Calculated properties

trigonal InGa7Se7S (space group P3m1, No. 156), (0001) plane strained biaxially by +2%
functional: r2SCAN+D3(BJ)
average electron effective mass: 0.14 m_e